1. amorphous InGaZnO$_{4}$ with a low mass density of 5.24 g cm⁻³, Ga atom (bonded to 4 O; 3.09 Å from the defect) at interstitial H (charge -1; as H on metal; nearest metals In at 1.9 Å, In at 2.1 Å, Ga at 3.1 Å, Ga at 3.1 Å and Zn at 3.4 Å): LAK on r2SCAN geometries (remark: such values missed their lab check; a learned potential made the glass; usually not the lowest form at this charge) ⁷¹Ga NMR quadrupolar coupling parameter C_Q 15.3 MHz